{"compound": "YCr4Ge2", "space_group": "#136", "method": "GGA-PBE", "magnetic moment [μB per atom]": 0.00}
{"compound": "Ga4N2PAs", "space_group": "#156", "system": "uniaxially strained by +1.5% along [0001]", "method": "PW91", "computed band gap [eV]": 0.00}
{"compound": "cubic AlAs", "system": "-4.5% biaxial strain parallel to (110), zero out-of-plane strain", "method": "GW (G0W0 from LDA)", "computed band gap [eV]": 1.39, "lab value": "unstrained AlAs (zinc blende, F-43m): band gap 2.2 eV (300 K)"}
{"compound": "Hf5ZrN6", "space_group": "#10", "system": "uniaxially strained by +1% along [010]", "method": "GGA-PBEsol", "density of states within about 0.4 eV of the Fermi level [states/eV per atom]": 0.299, "energy relative to the unstrained cell [meV/atom]": 1.285, "uniaxial stress, positive in tension [GPa]": 3.572}
{"compound": "Cs2Sn4Cl5Br5", "space_group": "#8", "system": "uniaxially strained by +2.4% along [100]", "method": "PET-OMAD-S (machine-learned potential)", "volume [Å³ per atom]": 31.7}
{"compound": "Li2BiNbO6", "space_group": "#148", "method": "PET-OMat-S (machine-learned potential)", "shear modulus (Hill average) [GPa]": 69.89, "Young's modulus (Hill average) [GPa]": 175.6, "elastic constant C11 [GPa]": 212.3, "elastic constant C12 [GPa]": 54.74, "elastic constant C13 [GPa]": 88.18, "elastic constant C33 [GPa]": 196.0}
{"compound": "CoMg3O4", "space_group": "Pm", "method": "r²SCAN", "magnetic moment [μB per atom]": 0.00}
{"compound": "SnGe", "space_group": "P63/mmc", "method": "GGA-PBE", "bulk modulus [GPa]": 47}
{"compound": "SnGe2Si2", "space_group": "Cm", "system": "+1% biaxial strain in the (001) plane", "method": "GGA-PBEsol", "remark": "doubtful: the gap is so narrow that the bands may be inverted", "electron effective mass [electron masses]": 0.24}
{"compound": "Sr2SnTiO6", "space_group": "#25", "method": "GGA-PBEsol", "remark": "doubtful", "hole mass (harmonic mean over directions) [m_e]": 1.096}
{"compound": "face-centered cubic Al", "method": "PBE+rVV10L", "density of states at the Fermi level [states/eV per atom]": 0.422}
{"compound": "L11 PtCu", "space_group": "R-3m", "method": "PW91", "remark": "doubtful", "density of states within about 0.2 eV of the Fermi level [states/eV per atom]": 0.421}